Calculated properties

In experiments on RbBr (Fm-3m), the shear modulus is 6.5 GPa (polycrystal, 298 K), the Young's modulus is 16.71 GPa (NaCl structure, polycrystal, 298 K, Voigt-Reuss-Hill average of single-crystal constants, from single-crystal elastic constants), the Poisson's ratio is 0.296 (298 K, adiabatic, Hill average of single-crystal elastic constants, ultrasonic), the C11 is 31.55 GPa (single crystal, 300 K) and the C12 is 5 GPa (cubic, single crystal, 300 K). HSE06 hybrid DFT gives rocksalt rubidium bromide an isotropic shear modulus of 6.68 GPa, an isotropic Young's modulus of 17.0 GPa, an isotropic Poisson's ratio of 0.275, an elastic constant C11 of 29.2 GPa, an elastic constant C12 of 4.4 GPa and an elastic constant C13 of 4.4 GPa.

revPBE+D3 gives cubic hafnium(IV) nitride [I-43d, cubic] an elastic constant C33 of 450 GPa, an elastic constant C44 of 138 GPa and an elastic constant C66 of 138 GPa.

LAK predicts that Ca3Fe2O12Si3 garnet (remark: in its own antiferromagnetic order) has a magnetic moment of 0.00 μB per atom.

PBE+D3 gives α-iron tetraphosphide [P21/c, monoclinic] a formation energy of -0.49 eV per atom.